rev-vdW-DF2 run on Ti(CH3C(CH2)CH3)Cl3 adsorbed on Al-terminated Al3Ti(110) finished: d_max(Ti-Cl) within the adsorbate = 2.50 angstrom